MACE-MPA-0 (machine-learned potential) predicts that Co₃Ge₂SiTi₃ (space group P6̄2m, #189) (-3% equibiaxial strain in (0001)) has an E(ε) − E(0) of 13.86 meV/atom and a half-trace of the in-plane stress tensor (compression negative) of -6.248 GPa. PET-OMat-S (machine-learned potential) predicts that ordered Sn₀.₂₅Si₀.₂₅Ge₀.₅ (space group C2/m, #12) (+1% equibiaxial strain in (001)) has an E(ε) − E(0) of 1.724 meV/atom and a half-trace of the in-plane stress tensor (compression negative) of 1.062 GPa. DFT-PBE predicts that ordered NbGe₀.₅Sn₀.₅ (space group P6̄m2, #187) (remark: doubtful: it includes the strain energy of another functional's geometry) has a formation energy per atom of 1.01 eV/atom. DFT-PBEsol gives rock-salt YSe (space group Fm-3m) (+2.4% biaxial strain in the (001) plane, other dimensions held) a density of states within about 0.2 eV of the Fermi energy of 0.517 states/eV per atom, a ⟨vF⟩ of 8.025 10⁵ m/s, an E(ε) − E(0) of 17.51 meV/atom and a half-trace of the in-plane stress tensor (compression negative) of 4.833 GPa.